With HSE06 on r2SCAN geometries, we obtain for Co_i in amorphous GeSe (charge state +1, E$_{F}$ at midgap, averaged over the lowest-energy site of each cell) (remark: not checked against measurements; a learned potential made the glass; charge or spin leaves the guest in some cells) a solution energy (atomic Co reference) of -3.22 eV. With RPBE on r2SCAN geometries, we obtain for substitutional Rh on the Ti site (RhTi) in Ti$_{2}$N (titanium nitride) [P4$_{2}$/mnm] (chemical potentials bounded by the elemental phases or spontaneous vacancy formation, competing compounds not considered) (remark: not checked against measurements) a heat of solution of bulk rhodium at the Ti-rich limit of 1.95 eV and a heat of solution of bulk rhodium at the N-rich limit of 0.17 eV.